Computed values

* H-terminated Si(100)-(2×1) (one H per dimer atom), band of the antisymmetric deformation of CH3 bonded to O (3 modes per cell) at the reacting site after the step Si-H* + Si(nPr)(OMe)3 → Si-Si(nPr)(OMe)2* + MeOH, 1.2 nm² cell: GGA-PBEsol (remark: the product may have lower forms) mean harmonic wavenumber weighted by IR intensity 1416 cm^-1
* amorphous SiO2 with 4.1 OH per nm², band of the Si-O stretch of OH bonded to Si (mixed with the motion of the slab's own bonds; the higher in wavenumber of 2 such; one mode per cell) at the reacting site before the step O-H* + SiHCl3 → O-SiHCl2* + HCl, 1.5 nm² cell: GGA-PBEsol (remark: such values missed their lab check in r2SCAN+rVV10; one small patch, and a learned potential made the glass) harmonic frequency 944 cm^-1
* NH$_{2}$/NH-terminated β-Si$_{3}$N$_{4}$(0001) (6.0 NH$_{2}$ nm⁻², 6.0 NH nm⁻²), band of the rock of NH2 bonded to Mo (one mode per cell) at the reacting site after the step N-MoCl4* + NH3 → N-MoCl3(NH2)* + HCl (earlier: MoCl5 binds at N-H and loses Cl as HCl; one surface proton had also moved), 1.5 nm² cell: GGA-PBEsol (remark: such values missed their lab check in r2SCAN+rVV10; the product may have lower forms) harmonic frequency 734 cm^-1
* hydroxylated ($\bar{1}$11) surface of monoclinic HfO$_{2}$ with 2.3 terminal OH/nm² and 2.3 bridging OH/nm², band of the bend of OH bonded to two Hf (the higher in wavenumber of 2 such; 2 modes per cell) at the reacting site before the step O-H* + WF6 → O-WF5* + HF, 1.3 nm² cell: rev-vdW-DF2 (remark: such values missed their lab check in r2SCAN+rVV10) mean harmonic wavenumber weighted by IR intensity 1075 cm^-1
* hydroxylated α-Al2O3(0001), with 15.3 bridging OH per nm², band of the O-H stretch of OH bonded to two Al (the lower in wavenumber of 2 such; one mode per cell) at the reacting site before the step O-H* + SiH2Cl2 → O-SiH2Cl* + HCl, 1.4 nm² cell: GGA-PBEsol (remark: such values missed their lab check in r2SCAN+rVV10) harmonic frequency 3674 cm^-1
* wurtzite GaN (P63mc), Li on Ga's site, charge 0, Cs but nearly C3v symmetry, local vibrational mode: the 2nd highest of 5, mainly a stretch of N-Li, in a phonon gap: RPBE at r²SCAN's lattice (remark: its lab check passed, but had no case like this) harmonic vibrational frequency 473 cm^-1